First-principles data

When neutral V_Ag (12-fold site) in CaAg4P2 (space group Cmmm) (vs. pure elements, 35 atoms/cell) is calculated with r²SCAN, the ΔEf is 0.4 eV.